AlAsO4 [Cmmm], (100) surface, 6.0 Å film by DFT-PBEsol → EA 7.89 eV
hexagonal lead sulphide(11$\bar{2}$0) [P6$_{3}$/mmc], 8.1-Å-thick slab by revTPSS → EA 3.44 eV; vs measured: PbS (Fm-3m): electron affinity 4.6 eV (300 K)
orthorhombic Ba$_{2}$HgSb$_{2}$(100) [Cmc2$_{1}$], 7.3-Å-thick slab by HSEsol → EA 2.96 eV
monoclinic WMoS$_{2}$Te$_{2}$ [Pm], nanosheet, layer number N = 1 by r²SCAN+rVV10 (remark: doubtful) → EA 4.76 eV
cubic dilithium sulfide(110), 8.0-Å-thick slab by HSE06@PBE → EA 1.57 eV
tetragonal RaAgPoF(100) [P4/nmm], 4.7-Å-thick slab by hybrid DFT (HSE06) → EA 2.75 eV
orthorhombic SnGe$_{3}$(001) [Cmcm], 4.2 Å thick hydrogen-passivated film by vdW-DF3-opt1 → EA 3.49 eV
monoclinic GaAl$_{4}$As$_{2}$Sb$_{3}$(010) [Cm], 6.3-Å-thick slab by DFT (LDA) → EA 4.90 eV
Cs2ScCoBr6 [P-3m1], (10-10) surface, 13.1 Å film by DFT (LDA) → EA 2.62 eV
trigonal NaTl$_{2}$CrCl$_{6}$(10$\bar{1}$0) [P$\bar{3}$m1], 6.0-Å-thick slab by DFT (r2SCAN) → EA 4.09 eV
hexagonal manganese monoselenide(10$\bar{1}$0) [P6$_{3}$mc], 7.2-Å-thick slab by hybrid DFT (HSE06) (remark: not the ground state) → EA 3.31 eV
orthorhombic SrCa$_{2}$Te$_{3}$(010) [Immm], 12.8-Å-thick slab by r²SCAN+D3(BJ)-ATM → EA 2.66 eV
Hf4SnS10 [C2/m], sheet, 2 layers by r²SCAN+D3(BJ) → EA 5.42 eV
tetragonal Cs$_{2}$TeI$_{4}$(101) [I4/mmm], 6.4-Å-thick slab by DFT-PBEsol → EA 3.28 eV
tetragonal SrInAlTe$_{4}$(100) [P4/nbm], 12.4-Å-thick slab by r²SCAN+rVV10 → EA 4.26 eV
tetragonal CdHg$_{4}$Se$_{4}$Te(100) [I$\bar{4}$m2], 4.4-Å-thick slab by DFT (r2SCAN) → EA 4.06 eV